Calculated properties

Si₂GeSn in Cm, no. 8 (under uniaxial strain of -1% in the [010] direction) was studied in HSE06, where its calculated band gap equals 0.39 eV. HgAl₂PbBr₄ (mercury aluminum lead bromide) in C2/m, no. 12 was studied in HISS+SOC, where its calculated band gap equals 0.00 eV. Within HSE06+D3(BJ), Nb₃Te₂ (niobium telluride) in I4/mmm, no. 139 is found to have a calculated band gap of 0.00 eV. In₅AlAs₂Sb₄ in P3m1, no. 156 was studied in B3PW91, where its calculated band gap equals 0.43 eV. Within HSE06, WCrSi₂C₄ in P3m1, no. 156 (same cell size and shape as WMoSi₂C₄) is found to have a calculated band gap of 0.00 eV. Within r2SCAN, PbGe₈Si₃ in P3m1, no. 156 is found to have a calculated band gap of 0.00 eV. Within HSE06, intermetallic ScHf₅ in P6̄2m, no. 189 is found to have a calculated band gap of 0.00 eV. 1T-NbTe2 in P-3m1 (at 1 GPa) was studied in optB86b-vdW, where its calculated band gap equals 0.00 eV. Experiment gives NbTe2 (phase not stated) at ambient pressure a band gap of 0 eV (metallic, no gap). Within HSE06, Mg₃PtZn₃Ge₂ (magnesium platinum zinc germanide) in P6̄2m, no. 189 is found to have a calculated band gap of 0.00 eV. Mg₂TaN₃ (magnesium tantalum nitride) in Cmc2₁, no. 36 was studied in HSE06, where its calculated band gap equals 4.17 eV. Na₃InI₂Cl₄ in P1̄, no. 2 ((001)-plane biaxial strain: +3%, cell clamped out of plane) was studied in HSE06, where its calculated band gap equals 3.04 eV. D022 VNi3 in I4/mmm (-0.8% uniaxial strain along [001]) was studied in HSE06, where its calculated band gap equals 0.00 eV.